Simulation summary

Within r2SCAN+rVV10, La2RuSi3Zn2 (space group #38) is found to have a net spin moment of 0.00 Bohr magnetons per atom.